DFT results

With r2SCAN, we obtain for Hf3Zr7TlC9Sb (P-6m2) an atomic volume of 14.8 Å³/atom. With HSE06, we obtain for Hf₂N₂Po (Immm) a calculated energy band gap of 0.78 eV.